Q: What does an independent-particle absorption spectrum (r2SCAN, shifted to HSE06's gap) give for AlSnO<sub>4</sub>B (Pnma)?
A: The refractive-index anisotropy at 589 nm is 0.215, the index of refraction n for 589 nm light is 2.06 and the calculated energy of the absorption threshold above the fundamental gap is 0.35 eV.